Ba4CaTe5 (I4/mmm), +2.4% biaxial strain in the (110) plane; PET-OMat-S (machine-learned potential); wavenumber of the lowest-lying optical phonon at the Brillouin zone centre (negative if imaginary) -31.89 cm⁻¹
cubic Lu<sub>2</sub>CuAu (Fm-3m); vdW-DF-C09; wavenumber of the lowest-lying optical phonon at the Brillouin zone centre (negative if imaginary) 81.62 cm⁻¹
orthorhombic Zr<sub>4</sub>SiGe<sub>3</sub>Te<sub>2</sub>Se<sub>2</sub> (Fmm2); PBEsol; theoretical energy gap 0.00 eV
monoclinic Lu<sub>5</sub>ScBi<sub>3</sub>Te<sub>3</sub> (Cm); HSE06; DOS near E<sub>F</sub> (about ±0.4 eV) 0.388 states/eV per atom; mixing enthalpy with respect to R-3m Sc<sub>2</sub>BiTe and R-3m Lu<sub>2</sub>BiTe 1.399 meV atom⁻¹
tetragonal PdZnIn<sub>4</sub> (P4/mmm); PBEsol; formation energy -0.20 eV/atom
hexagonal LaYPd<sub>4</sub>Al<sub>2</sub> (P-6m2); PBEsol+SOC; DOS near E<sub>F</sub> (about ±0.2 eV) 0.536 states/eV per atom
LiTlCl2 (Cmcm), -3% biaxial strain in the (010) plane; r²SCAN (remark: without LO-TO splitting); top zone-centre optical mode 393 cm⁻¹
trigonal TiWAu (P-3m1); r²SCAN; ρλ figure of merit for c-axis transport 9.551 10⁻¹⁶ Ω m²
monoclinic Y<sub>4</sub>S<sub>2</sub>TeSeH<sub>4</sub> (C2/m); PET-OMAD-S (machine-learned potential); cell volume per atom 16.0 Å³/atom
rhombohedral YGa<sub>3</sub>O<sub>6</sub> (R3); PBEsol; cell volume per atom 10.7 Å³/atom
Zr2Ni2GaSb (I-42d); PET-OMat-S (machine-learned potential); elastic stiffness c44 62.40 GPa; Poisson's ratio (Voigt–Reuss–Hill average) 0.257; longitudinal wave velocity of the polycrystalline aggregate 5.372 km/s; polycrystalline shear wave velocity 3.074 km/s; elastic Debye temperature θ<sub>D</sub> 386.4 K
tetragonal AlBAs<sub>2</sub> (P-4m2), -1.6% uniaxial strain along [001]; MS2; cell volume per atom 17.9 Å³/atom